DFT results

With GGA-PBEsol, we obtain for Cl substituting for Si at the coincidence interface of B20 CoSi(001) with Ti-terminated TiN(111) (one solute atom per 1.15 nm², matched at 6:15 surface cells, rotated by 0°, TiN strained by 1.5% and -2.4%) (remark: not checked against measurements; an idealized interface, with no sites tried inside the TiN; the interface was relaxed in a higher electronic state) a ΔE<sub>seg</sub> for the lowest-energy segregation site, bulk CoSi substitutional reference (negative = attractive) of -2.25 eV.

Calculations on As substituting for Si at the coincidence interface of B20 CoSi(001) with O-terminated α-quartz SiO2(0001) (one solute atom per 1.54 nm², matched at 8:7 surface cells, rotated by 0°, SiO2 strained by 2.9% and 1.8%) with r²SCAN (remark: not checked against measurements; an idealized interface, with no sites tried inside the SiO2; the partner has distorted; the host has moments that may be an artifact; the interface was relaxed in a higher electronic state) yield a ΔE<sub>seg</sub> for the lowest-energy segregation site, bulk CoSi substitutional reference (negative = attractive) of -1.44 eV.